Computed values

r²SCAN+rVV10 gives a free-standing (001) film of 2 cation layers cut from non-polar orthorhombic (Pbcn) ZrO2 (indexed on a 5.0 × 5.6 × 5.2 Å cell, bare) (remark: not checked against measurements; the Pbcn crystal isn't quite a minimum; the film left that phase as it relaxed, and what it became depends on the search) a spacing between cation layers 1 and 2 (counted from the surface, mean of both faces) of 2.769 Å.

r²SCAN+rVV10//rev-vdW-DF2 predicts that RhCl on CN/Rh(111) at a precoverage of 2.0 CN/nm² (lateral cell area: 1.01 nm²) (remark: the same calculation in rev-vdW-DF2 missed its lab check on clean surfaces; the slab's lower magnetic state isn't used) has a formation energy (against Rh(s), HCl(g) and H2(g)) of -0.98 eV and a change in adsorption energy from the clean surface (positive if weaker) of -1.09 eV.

harmonic transition-state theory on optB88-vdW//rev-vdW-DF2 predicts that the reaction CH* → C* + H* on Mo/Si-terminated tetragonal MoSi2(110) (remark: the same calculation in rev-vdW-DF2 missed its lab check on barriers) has a log10 of the forward rate constant in s⁻¹ (200 °C) of -3.0, a log10 of the forward rate constant in s⁻¹ (300 °C) of -0.1, a log10 of the forward rate constant in s⁻¹ (400 °C) of 1.9 and a log10 of the backward rate constant in s⁻¹ (300 °C, per site at unit coverages) of 5.7.

r2SCAN gives Li2CuSn2 [I41/amd, tetragonal] (structure optimized with r2SCAN) a mean Fermi velocity of 8.92 ×10⁵ m/s.

r²SCAN+rVV10 predicts that a free-standing (-101) slab of monoclinic (P21/c) Hf0.5Zr0.5O2 with 8 cation layers (alternating Hf and Zr planes, +3% biaxial strain, clean surfaces) (remark: not checked against measurements) has an effective coordination number in cation layer 1 (counted from the surface, mean of both faces) of 4.8, an effective coordination number in cation layer 2 (counted from the surface, mean of both faces) of 6.6, an effective coordination number in cation layer 3 (counted from the surface, mean of both faces) of 7.0 and an effective coordination number in cation layer 4 (counted from the surface, mean of both faces) of 6.7.

DD-PBE0 on HSE06 geometries gives the Ga vacancy neighboring a Hf atom occupying an In lattice site in IGZO [P2/m, monoclinic] (Ga and Zn ordered in rows, charge -1, spin 1/2, on the In site with 6 O at a mean 2.19 Å, about C1 symmetry, nucleus: Ga with 5 O at 1.80 to 2.17 Å, 2.17 Å from the atom with the most spin) (remark: the isotropic part lacks core polarization) an isotropic ⁶⁹Ga hyperfine coupling a of -45.9 MHz and an axial ⁶⁹Ga hyperfine coupling b (A∥ = a + 2b) of -0.84 MHz.

CCSD(T)//ωB97X-D3(BJ) predicts that the ionizing collision of an electron with a free GaI molecule yielding Ga + I⁺ + 2e (remark: not checked against measurements) has a thermochemical threshold energy at 0 K of 13.63 eV.

rev-vdW-DF2 predicts that the MnP-type RhSi(011) slab with one O-for-Si substitution 4.2 Å from its Si-terminated surface (b < a < c setting, O relaxes off-site) (remark: this method missed its lab check on pure metals) has a substitution energy (O taken from gaseous H2O minus H2, Si returned to solid Si) of 3.87 eV.

r²SCAN+rVV10 on r²SCAN geometries gives K interstitial in hydrogenated amorphous silicon (a-Si:H, 10 at.% H) (EF halfway between the valence and conduction band edges) (remark: not checked against measurements; a learned potential made the glass) a most stable charge state of 1 e.

r²SCAN+rVV10 gives a bilayer of MoSSe (S-Mo-Se from the bottom) on MoSSe (Se-Mo-S from the bottom) midway between AbA BcB and AbA CaC stacking (registry given bottom first, anions in caps, symmetric dual-gate FET doping, electronic T = 300 K, frozen ions) (remark: not checked against measurements) an electronic free energy relative to AbA BcB stacking with 3×10¹³ electrons per cm² of 15.76 meV per unit cell.

transition-state theory on optB88-vdW//r²SCAN+rVV10 predicts that the reaction O-H* + RuO4 → O-RuO3(OH)* at a full inhibitor layer of octylphosphonic acid (bound by OctPO3H2 + OH* → PC8H18O3* + H2O; 4.1 per nm²), less one molecule per cell, on a-SiO2 with an OH site density of 4.1 sites/nm² (1.45 nm² surface unit cell, gas-phase pressure of 10 Pa) (remark: not checked against measurements; an unconfirmed saddle; one patch of a glass that a learned potential made; the product can fall back, so it assumes a further step that takes 1 s; the reference layer relaxed to a lower form; the slab has a lower form; with estimated vibrations) has a log10 of the net rate per site in s⁻¹, ignoring competing reactions (150 °C) of -21.2, a log10 of the net rate per site in s⁻¹, ignoring competing reactions (250 °C) of -19.5 and a log10 of the net rate per site in s⁻¹, ignoring competing reactions (350 °C) of -18.3.

r²SCAN+rVV10 gives wurtzite GaN with B on 8.33% of the cation sites ((0001) film at -2% biaxial strain, one quasi-random Ga44B4N48 cell, uniform polarization reversal through the layered hexagonal structure) a spontaneous polarization (half the charge switched along c) of 146.4 μC/cm², a mean travel of the anions relative to the cations of 1.314 Å and an effective charge of an anion over its travel of -2.91 e.